Calculated properties

Hf–O bond cleavage of the Hf(OH)3–OZr(OH)3 cluster (a doped/mixed HfO2 model) by HF plus H3O⁺ in water (1 M pre-complexed etchant, +3 explicit H2O, new metal-ligand bond forms first) was studied in ωB97M-V/SMD//B3LYP-D4 (remark: this method missed its lab check; includes the metal's uptake of water; the metal may hold too few waters; forms with a further bridge, which can be much lower, were left out), where its Gibbs energy of the reactant complex relative to the separated reactants (25 °C) equals -159.0 kJ/mol, its Gibbs energy of the second transition state relative to the separated reactants (2 H transfers, 25 °C) equals -147.0 kJ/mol and its Gibbs energy of the third transition state relative to the separated reactants (Hf-O breaks, 25 °C) equals -141.1 kJ/mol. neutral hydrolysis of the Ge–N bond of GeF3-NH2 (a model cluster for the oxidized germanium nitride surface) in water (in neat water with 3 additional explicit waters, associative route) was studied in LC-ωPBE-D3(BJ)/SMD//B3LYP-D4 (remark: this method missed its lab check), where its Gibbs energy of the reactant complex relative to the separated reactants (25 °C) equals 27.7 kJ/mol, its Gibbs energy of the first intermediate relative to the separated reactants (adduct, 25 °C) equals -19.2 kJ/mol, its Gibbs energy of the second transition state relative to the separated reactants (H transfer, 25 °C) equals -17.0 kJ/mol, its Gibbs energy of the second intermediate relative to the separated reactants (adduct, 25 °C) equals -24.1 kJ/mol, its Gibbs energy of the third transition state relative to the separated reactants (2 H transfers, 25 °C) equals -19.8 kJ/mol and its Gibbs energy of the third intermediate relative to the separated reactants (adduct, 25 °C) equals -53.7 kJ/mol. Si(CH2Cl)(CH3)2-OSiH3 (cluster model of a silylated oxide or low-k film) undergoing Si-O bond cleavage by H3PO4 in water (3 additional explicit water molecules, 1 M etchant, direct pathway without adduct formation) was studied in LC-ωPBE-D3(BJ)/SMD//B3LYP-D4 (remark: this method missed its lab check), where its Gibbs energy of the reactant complex relative to the separated reactants (25 °C) equals 29.6 kJ/mol, its Gibbs energy of the transition state relative to the separated reactants (Si-O forms, Si-O breaks and 3 H transfers, 25 °C) equals 102.9 kJ/mol and its Gibbs energy of the product complex relative to the separated reactants (25 °C) equals 16.9 kJ/mol. Within ωB97M-V/C-PCM//B3LYP-D4, the wet-etch step in which aqueous F⁻ breaks the Si-N bond of the SiCN cluster model SiF3-NHCH3 (3 additional explicit H₂O, etchant at 1 mol L⁻¹, associative reaction path) (remark: this method missed its lab check) is found to have a Gibbs energy of the reactant complex relative to the separated reactants (25 °C) of 30.8 kJ/mol, a Gibbs energy of the first intermediate relative to the separated reactants (adduct, 25 °C) of -30.9 kJ/mol, a Gibbs energy of the second intermediate relative to the separated reactants (adduct, 25 °C) of 5.6 kJ/mol, a Gibbs energy of the third intermediate relative to the separated reactants (adduct, 25 °C) of -80.9 kJ/mol, a Gibbs energy of the fourth transition state relative to the separated reactants (Si-N breaks, 25 °C) of -40.6 kJ/mol and a Gibbs energy of the product complex relative to the separated reactants (25 °C) of -78.9 kJ/mol. Within PBE0-D3(BJ)/SMD//B3LYP-D4, the hydrolysis of the Si-Si bond in SiH2(SiH3)-SiH3 (a cluster model of silicon) in aqueous solution (adduct-free direct route in pure H₂O, 4 explicit waters in addition to the reactants) (remark: this method missed its lab check) is found to have a Gibbs energy of the reactant complex relative to the separated reactants (25 °C) of 26.2 kJ/mol, a Gibbs energy of the transition state relative to the separated reactants (Si-O forms, Si-Si breaks and 4 H transfers, 25 °C) of 122.8 kJ/mol and a Gibbs energy of the product complex relative to the separated reactants (25 °C) of -23.5 kJ/mol. HF-mediated Si-O bond rupture of Si(C(CH3)3)(OH)2-OSiH3 in aqueous solution, a cluster model of a low-dielectric-constant film or silane monolayer (3 additional explicit H₂O, etchant at 1 mol L⁻¹, associative reaction path) was studied in LC-ωPBE-D3(BJ)/SMD//B3LYP-D4 (remark: this method missed its lab check), where its Gibbs energy of the reactant complex relative to the separated reactants (25 °C) equals 20.5 kJ/mol, its Gibbs energy of the first transition state relative to the separated reactants (Si-F forms and H transfer, 25 °C) equals 82.4 kJ/mol, its Gibbs energy of the first intermediate relative to the separated reactants (adduct, 25 °C) equals 74.2 kJ/mol, its Gibbs energy of the second intermediate relative to the separated reactants (adduct, 25 °C) equals 63.1 kJ/mol and its Gibbs energy of the product complex relative to the separated reactants (25 °C) equals 13.8 kJ/mol. Within r2SCAN-D4/SMD//B3LYP-D4, the aqueous cleavage of the Si-N bond of Si(OPO(OH)2)(OH)2-NHSiH3 (a cluster model of nitride in phosphoric acid) by HF2⁻ with NH4⁺ (extra explicit H2O: 3, etchant: 1 mol/L, preassociated, mechanism: associative) (remark: this method missed its lab check) is found to have a Gibbs energy of the reactant complex relative to the separated reactants (25 °C) of -17.5 kJ/mol, a Gibbs energy of the first transition state relative to the separated reactants (Si-F forms and H transfer, 25 °C) of 0.6 kJ/mol, a Gibbs energy of the intermediate relative to the separated reactants (adduct, 25 °C) of -50.7 kJ/mol, a Gibbs energy of the second transition state relative to the separated reactants (Si-N breaks, 25 °C) of -37.4 kJ/mol and a Gibbs energy of the product complex relative to the separated reactants (25 °C) of -97.3 kJ/mol. the aqueous cleavage of the Ge-H bond of Ge(GeH3)3-H (a cluster model of germanium) by acid hydrolysis with H3O⁺ (3 additional explicit water molecules, 1 M etchant, direct pathway without adduct formation) was studied in ωB97M-V/SMD//B3LYP-D4 (remark: this method missed its lab check), where its Gibbs energy of the reactant complex relative to the separated reactants (25 °C) equals 35.6 kJ/mol, its Gibbs energy of the transition state relative to the separated reactants (Ge-O forms, Ge-H breaks and 2 H transfers, 25 °C) equals 143.2 kJ/mol and its Gibbs energy of the product complex relative to the separated reactants (25 °C) equals 29.5 kJ/mol. Within DLPNO-CCSD(T)/CBS//B3LYP-D4 plus ωB97M-V/SMD solvation, the splitting of the silicon model compound SiH2(SiH3)-SiH3 at the Si-Si bond by HF in water (2 additional explicit H₂O, etchant at 1 mol L⁻¹, associative reaction path) (remark: this method missed its lab check) is found to have a Gibbs energy of the reactant complex relative to the separated reactants (25 °C) of 30.4 kJ/mol, a Gibbs energy of the first transition state relative to the separated reactants (Si-F forms and 2 H transfers, 25 °C) of 134.2 kJ/mol, a Gibbs energy of the intermediate relative to the separated reactants (adduct, 25 °C) of 129.1 kJ/mol, a Gibbs energy of the second transition state relative to the separated reactants (Si-Si breaks and H transfer, 25 °C) of 139.4 kJ/mol and a Gibbs energy of the product complex relative to the separated reactants (25 °C) of -45.7 kJ/mol. Hf–O bond cleavage of the Hf(OH)3–OY(OH)2(H2O) cluster (a doped/mixed HfO2 model) by HF plus H3O⁺ in water (1 M pre-complexed etchant, +3 explicit H2O, new metal-ligand bond forms first) was studied in ωB97M-V/SMD//B3LYP-D4 (remark: this method missed its lab check; includes the metal's uptake of water; the metal may hold too few waters; forms with a further bridge, which can be much lower, were left out), where its Gibbs energy of the reactant complex relative to the separated reactants (25 °C) equals -218.3 kJ/mol, its Gibbs energy of the first transition state relative to the separated reactants (Hf-F forms, 25 °C) equals -181.0 kJ/mol and its Gibbs energy of the product complex relative to the separated reactants (25 °C) equals -218.3 kJ/mol. Within r2SCAN-D4/SMD//B3LYP-D4, the wet-etch reaction in which aqueous OH⁻ breaks the Si-Si bond of silicon modeled as a Si(SiH3)(OH)2-SiH3 cluster (2 additional explicit H₂O, etchant at 1 mol L⁻¹, associative reaction path) (remark: this method missed its lab check) is found to have a Gibbs energy of the reactant complex relative to the separated reactants (25 °C) of -30.8 kJ/mol, a Gibbs energy of the first transition state relative to the separated reactants (Si-O forms, 25 °C) of 18.6 kJ/mol, a Gibbs energy of the first intermediate relative to the separated reactants (adduct, 25 °C) of 3.5 kJ/mol, a Gibbs energy of the second transition state relative to the separated reactants (Si-Si breaks, 25 °C) of 7.0 kJ/mol, a Gibbs energy of the second intermediate relative to the separated reactants (with the bond broken and a new group on the center, 25 °C) of -28.8 kJ/mol and a Gibbs energy of the third transition state relative to the separated reactants (H transfer, 25 °C) of -36.8 kJ/mol. Within ωB97M-V/C-PCM//B3LYP-D4, Ti–O bond cleavage in Ti(OH)3-OTi(OH)3 (a cluster model of TiO2) by H3PO4 in aqueous solution (1 M etchant, no further explicit water, pathway beginning with the metal binding the incoming group) (remark: this method missed its lab check; includes the metal's uptake of water; the metal may hold too few waters; forms with a further bridge, which can be much lower, were left out) is found to have a Gibbs energy of the reactant complex relative to the separated reactants (25 °C) of -6.4 kJ/mol, a Gibbs energy of the first transition state relative to the separated reactants (Ti-O forms, 25 °C) of -12.9 kJ/mol, a Gibbs energy of the first intermediate relative to the separated reactants (with the bond whole and a new group other than water on the metal, 25 °C) of -19.6 kJ/mol, a Gibbs energy of the second transition state relative to the separated reactants (Ti-O forms, 25 °C) of -25.8 kJ/mol, a Gibbs energy of the second intermediate relative to the separated reactants (with the bond whole and a new group other than water on the metal, 25 °C) of -33.1 kJ/mol and a Gibbs energy of the third transition state relative to the separated reactants (Ti-O breaks, 25 °C) of 20.9 kJ/mol. Within PBE0-D3(BJ)/SMD//B3LYP-D4, the aqueous cleavage of the Si-C bond of Si(OH)F2-CH2SiH3 (a cluster model of SiC or SiCO) by HF with H3O⁺ (extra explicit H2O: 3, etchant: 1 mol/L, preassociated, mechanism: associative) (remark: this method missed its lab check) is found to have a Gibbs energy of the reactant complex relative to the separated reactants (25 °C) of 18.0 kJ/mol, a Gibbs energy of the first transition state relative to the separated reactants (Si-F forms and H transfer, 25 °C) of 53.7 kJ/mol, a Gibbs energy of the intermediate relative to the separated reactants (adduct, 25 °C) of 37.6 kJ/mol, a Gibbs energy of the second transition state relative to the separated reactants (Si-O forms, Si-C breaks and H transfer, 25 °C) of 148.7 kJ/mol and a Gibbs energy of the product complex relative to the separated reactants (25 °C) of -50.5 kJ/mol. the aqueous oxidation of the Si-Si bond of Si(SiH3)F2-SiH3 (a cluster model of silicon) by H2O2 (1 further explicit water, etchant at 1 mol/L, multistep oxidation) was studied in r2SCAN-D4/SMD//B3LYP-D4 (remark: this method missed its lab check), where its Gibbs energy of the reactant complex relative to the separated reactants (25 °C) equals 22.7 kJ/mol, its Gibbs energy of the first transition state relative to the separated reactants (Si-O forms, 25 °C) equals 67.7 kJ/mol, its Gibbs energy of the first intermediate relative to the separated reactants (adduct, 25 °C) equals 56.0 kJ/mol, its Gibbs energy of the second transition state relative to the separated reactants (H transfer, 25 °C) equals 93.3 kJ/mol, its Gibbs energy of the second intermediate relative to the separated reactants (adduct, 25 °C) equals 55.3 kJ/mol and its Gibbs energy of the product complex relative to the separated reactants (25 °C) equals -520.2 kJ/mol. Within PBE0-D3(BJ)/SMD//B3LYP-D4, aqueous H2O2 with NH3 oxidizing the Ge-Ge bond of the germanium model cluster GeH2(OH)-GeH3 (3 additional explicit water molecules, 1 M preassociated etchant, single-step oxidation) (remark: this method missed its lab check) is found to have a Gibbs energy of the reactant complex relative to the separated reactants (25 °C) of 16.5 kJ/mol, a Gibbs energy of the transition state relative to the separated reactants (2 Ge-O bonds form, Ge-Ge breaks, O-O breaks and H transfer, 25 °C) of 99.5 kJ/mol and a Gibbs energy of the product complex relative to the separated reactants (25 °C) of -337.8 kJ/mol. Within r2SCAN-D4/SMD//B3LYP-D4, the reaction Si(OH)3-H + OH⁻ in water with N(CH3)4⁺, breaking the Si-H bond (extra explicit H2O: 3, etchant: 1 mol/L, preassociated, mechanism: associative) (remark: this method missed its lab check) is found to have a Gibbs energy of the reactant complex relative to the separated reactants (25 °C) of -25.7 kJ/mol, a Gibbs energy of the first transition state relative to the separated reactants (Si-O forms, 25 °C) of 25.6 kJ/mol, a Gibbs energy of the intermediate relative to the separated reactants (adduct, 25 °C) of 5.7 kJ/mol, a Gibbs energy of the second transition state relative to the separated reactants (Si-H breaks and H transfer, 25 °C) of 29.2 kJ/mol and a Gibbs energy of the product complex relative to the separated reactants (25 °C) of -104.7 kJ/mol.